Calculated properties

When Te-substituted Hf0.5Zr0.5O2 (monoclinic, P21/c) with a Te cation fraction of 6.25% (zero stress, one Hf15Zr15Te2O64 special quasirandom structure (SQS)) is calculated with DFT (LDA) (remark: not checked against measurements), the calculated band gap (counting any defect levels) is 3.05 eV.
When an N vacancy with added 2 F near the interface of Si3N4 on Si(001) (0.1 Å into the Si from interface 1) is calculated with DFT (r2SCAN) (remark: one site in one model; not checked against measurements), the passivation reaction energy (negative if exothermic) exchanging atoms with F2 molecules (Fermi level at mid-gap of Si) is -9.53 eV and the passivation reaction energy (negative if exothermic) from 2 HF, releasing H2 (Fermi level at mid-gap of Si) is -3.89 eV.
We ran RPBE//PBE0-D3(BJ) on the gas-phase reaction CH3CHCHN(CH3)CH3 → CH3CHCHNCH3 + CH3 and found that its reaction enthalpy at 298 K is 225.1 kJ/mol.
We ran ωB97X-D3(BJ) on the initial complex formed between ZnCl2 and SiF2 in the gas phase en route to the insertion product Zn(SiClF2)Cl (S = 0) and found that its entropy at 298 K and 1 bar relative to the separated reactants is -128.3 J/(mol K), its Zn-F distance (additional bond between the two reactants) is 2.12 Å, its Zn-F Mayer bond order (additional bond between the two reactants) is 0.23 and its total Hirshfeld charge on the first reactant's atoms is 0.10 e.
When an O atom (neighbours Ga at 1.77 Å (which has 3 O), In at 2.18 Å (5 O), In at 2.21 Å (5 O); 2.66 Å from the defect) at an O vacancy (charge +2; the missing O was bonded to 1 In, 1 Ga and 2 Zn; nearest metals Ga at 2.4 Å, In at 2.5 Å, Zn at 2.5 Å, Zn at 2.8 Å and Ga at 3.2 Å) in low-density amorphous InGaZnO4 (5.53 g/cm³) is calculated with DFT (r2SCAN) (remark: such values missed their lab check; a learned potential made the glass), the quadrupole coupling C_Q of ¹⁷O is 6.96 MHz and the field-gradient asymmetry η is 0.04.
When the gas-phase dissociative electron attachment e⁻ + MoCl(NCMe) → MoCl⁻ + MeCN (NCMe: acetonitrile) is calculated with B2GP-PLYP-D3(BJ)//ωB97X-D3(BJ) (remark: not checked against measurements; a ground state's spin is unsure), the thermochemical threshold energy at 0 K is 0.38 eV.
When Y on Hf's site in free-standing monolayer 1T-HfS2 is calculated with hybrid DFT (HSE06) (remark: a carrier spreads over the cell; such sites, shapes and spins missed their lab check), the net spin moment (charge 0) is 1 μB, the distance from the Y atom to its nearest neighbour, S (charge 0) is 2.70 Å and the Bader charge of the Y atom (charge 0) is 2.00 e.
We ran hybrid DFT (HSE06) on a vacancy of Sn in rutile SnO2 (space group P42/mnm) (charge -2, spin 1, about Ci symmetry, nucleus: O with 3 Sn at 2.07 to 2.08 Å, 2.63 Å from the atom with the most spin, mean of 2 alike) (remark: this charge is never the stable one) and found that its isotropic ¹⁷O hyperfine coupling a is -6.03 MHz, its axial ¹⁷O hyperfine coupling b (A∥ = a + 2b) is -5.48 MHz, its quadrupole coupling eQVzz/h of ¹⁷O is 5.87 MHz, its field-gradient asymmetry η is 0.12, its net spin on the atom (in its Voronoi cell) is 0.058 electrons and its net s spin on the atom (in its PAW sphere) is 0.002 electrons.
When the gas-phase oxidative addition Ir(C2H4)Cp + H2O → IrH(C2H4)Cp(OH) is calculated with PBE0-D3(BJ)//ωB97X-D3(BJ) (remark: the same calculation in ωB97M-V missed its lab check on transition metals' reaction enthalpies), the reaction enthalpy at 298 K is -76.9 kJ/mol.
When the surface reaction SiHBr(a) → SiH(a) + Br(a) on the Si termination of TiSi(210) (unit cell axes b < c < a) is calculated with harmonic transition-state theory on r2SCAN+rVV10//rev-vdW-DF2 (remark: the same calculation in rev-vdW-DF2 missed its lab check on barriers), the log10 of the forward rate constant in s⁻¹ (200 °C) is 10.5, the log10 of the forward rate constant in s⁻¹ (300 °C) is 11.0, the log10 of the forward rate constant in s⁻¹ (400 °C) is 11.2 and the log10 of the backward rate constant in s⁻¹ (300 °C, per site at unit coverages) is 11.0.
When the reaction SiHOC(CH3)(CHC(CH3)(O))* → SiOC(CH3)(CHC(CH3)(O))* + H* on Ni/Si-terminated NiSi(010) (axes b < a < c) is calculated with rev-vdW-DF2 (remark: not checked against measurements), the reaction energy (each species adsorbed separately) is -0.24 eV.
We ran rev-vdW-DF2 on adsorbed Al(CH3)F2 on Rh(111) (remark: some starts fell apart, so it may be short-lived) and found that its zero-point energy change on adsorption is 0.01 eV, its net Bader charge on the adsorbate is 0.02 e, its work function change on adsorption (one adsorbate per 1.01 nm²) is 0.09 eV and its highest harmonic wavenumber of the adsorbate is 3031 cm-1.
We ran transition-state theory on rev-vdW-DF2//r2SCAN+rVV10 on the etch step (*Si)2SiBr2 + HBr(g) → (*Si)SiBr3 + *SiH (HBr breaking the Si-Si back bond; once the site has reacted with 1 HBr) on hydrogen-passivated Si(100)-2×1 surface with one hydrogen atom on each dimer atom (simulation cell of 1.18 nm²) (remark: r2SCAN+rVV10 missed its lab check on barriers) and found that its log10 of the rate of crossing the barrier in s⁻¹ (from the gas at 1 Torr, per free site, 25 °C) is -14.3, its log10 of the rate of crossing the barrier in s⁻¹ (from the gas at 1 Torr, per free site, 250 °C) is -6.9, its log10 of the rate of crossing the barrier in s⁻¹ (from the gas at 1 Torr, per free site, 600 °C) is -2.9, its log10 of the rate constant of crossing the barrier in s⁻¹ (from the adsorbed state, 25 °C) is -8.0 and its log10 of the rate constant of crossing the barrier in s⁻¹ (from the adsorbed state, 250 °C) is 0.6.
When the gas-phase EI fragmentation TeO2Cl2 + e⁻ → [TeOCl2]⁺ + O + 2e⁻ is calculated with ωB97M-V//ωB97X-D3(BJ) (remark: not checked against measurements; unsure, as CCSD(T) disagrees), the thermochemical threshold energy at 0 K is 12.10 eV.
We ran rev-vdW-DF2 on the reaction IrO(Me-amd)* → IrO* + Me-amd* on Ir(111) (Me-amd: N,N'-dimethylacetamidinate) (remark: this method missed its lab check) and found that its activation barrier from the adsorbed reactant is 0.13 eV.
We ran DFT (LDA) on wurtzite AlN with Sr on 8.33% of the cation sites and Si on 8.33% of the cation sites (stress-free, one quasi-random Al40Sr4Si4N48 cell) (remark: not checked against measurements) and found that its lattice constant a is 3.136 Å and its lattice constant c is 5.041 Å.